{"compound": "monoclinic Mg₃ZnIn₈S₁₆", "space_group": "P2/m, no. 10", "method": "r²SCAN", "atomic volume [Å3/atom]": 22.1}